## CaZnGa$_2$ [Cmcm]
r²SCAN results
ρλ along the worst axis: 18.7 ×10⁻¹⁶ Ω m²

## Hf$_3$CoB$_7$ [Cmcm]
r²SCAN results
ρλ along the worst axis: 23.5 ×10⁻¹⁶ Ω m²

## Pu$_2$Pt [Pnma]
r²SCAN results
ρλ along the worst axis: 34.7 ×10⁻¹⁶ Ω m²
current spin polarisation P: -47 %

## Ba$_2$Pd$_6$AuB [R$\bar{3}$m]
r²SCAN results
ρλ along the worst axis: 40.4 ×10⁻¹⁶ Ω m²

## HfNb$_5$Mo$_6$ [Immm]
r²SCAN results
ρλ along the worst axis: 8.56 ×10⁻¹⁶ Ω m²

## TbRuB$_2$ [Pnma]
r²SCAN results
ρλ along the worst axis: 22.6 ×10⁻¹⁶ Ω m²

## La$_8$Co$_3$Ag$_2$ [P2/m]
r²SCAN results
ρλ along the worst axis: 44.6 ×10⁻¹⁶ Ω m²

## ScSbSe [P4/nmm]
r²SCAN results
ρλ along the worst axis: 168 ×10⁻¹⁶ Ω m²

## NiRhVS4 [Imma]
r²SCAN results
ρλ along the worst axis: 35.1 ×10⁻¹⁶ Ω m²
current spin polarisation P: 47 %

## La$_4$GeSbN [Cmcm]
r2SCAN+rVV10 results
ρλ along the worst axis: 64.7 ×10⁻¹⁶ Ω m²
current spin polarisation P: 9 %

## TbCu2Ge2 [I4/mmm, tetragonal]
r²SCAN results
ρλ along the worst axis: 18.0 ×10⁻¹⁶ Ω m²

## CeEuN2 [R-3m]
r²SCAN results
ρλ along the worst axis: 127 ×10⁻¹⁶ Ω m²
current spin polarisation P: 88 %